Simulation summary

Li$_{4}$SrBi$_{2}$ (space group R-3m, No. 166), neutral Sr monovacancy, pure-element reservoirs, 49-atom supercell; TM (remark: doubtful: it includes the strain energy of another functional's geometry); defect formation energy: 3.65 eV
B$_{4}$P$_{2}$AsSb (space group R3m, No. 160), neutral Sb monovacancy, calculated in a cell of 72 atoms; DFT (r2SCAN); net μ$_{spin}$ per cell: 1 μ_B; maximum local spin moment: 0.392 μ_B